First-principles data

La3Lu2Al3O12 [Ia-3d] was studied in r2SCAN, where its net spin moment equals 0.00 μ_B/atom.
K2MgS2 [Ibam] was studied in r2SCAN, where its net spin moment equals 0.00 μ_B/atom.
In1 O4 Pa1 [C2/c] was studied in r2SCAN, where its net spin moment equals 0.00 μ_B/atom.
ruthenium monophosphide [P213] was studied in r2SCAN, where its net spin moment equals 0.00 μ_B/atom.
Ag4 As6 Hg1 O24 Pb1 Zn4 [C2] was studied in r2SCAN, where its net spin moment equals 0.00 μ_B/atom.
As3 Na1 Sn2 [Cmc21] was studied in r²SCAN+rVV10, where its net spin moment equals 0.00 μ_B/atom.
Within r2SCAN, Re1 Si4 W7 [P4/mmm] is found to have a net spin moment of 0.00 μ_B/atom.
Within r²SCAN+rVV10, Sn1 Sr2 [P-62m] is found to have a net spin moment of 0.00 μ_B/atom.
K1 N4 Ti3 [P63/mmc] was studied in r2SCAN, where its net spin moment equals 0.00 μ_B/atom.
Within r2SCAN, Ge3SiO8 [P3121] is found to have a net spin moment of 0.00 μ_B/atom.
Al3GeTe2 [P3m1] was studied in r2SCAN, where its net spin moment equals 0.00 μ_B/atom.
Within r²SCAN+rVV10, Ag7CdMnIn7Te12Se4 [P1] is found to have a net spin moment of 0.00 μ_B/atom.
Mg2Ag7Ga3 [P-3m1] was studied in r2SCAN, where its net spin moment equals 0.00 μ_B/atom.
Within r²SCAN+rVV10, NaCr2Te4 [R-3m] is found to have a net spin moment of 0.00 μ_B/atom.
Ge2 Ni2 Ti1 Zr1 [P-4m2] was studied in r2SCAN, where its net spin moment equals 0.00 μ_B/atom.
Within r2SCAN, Nd2 O1 Sc2 Si1 Sn1 [C2/m] (remark: 4f moments left out) is found to have a net spin moment of 0.24 μ_B/atom.